Calculated properties

Compound; Case; Method; Remark; Kinetic energy of the reflected He [eV]; Share of its energy that the reflected He keeps [%]; Exit angle of the reflected He (from the normal) [degrees]; Scattering angle of the reflected He (from its incident direction) [degrees]
bare W(100) slab; one impact of a neutral 8 eV He atom, incident along the normal, on a line that passes 1.81 Å from W at the top and 1.89 Å from W at the top, slab at 0 K; r2SCAN molecular dynamics; "not checked against measurements; one trajectory, not a mean"; 6.24; 77.9; 12; 168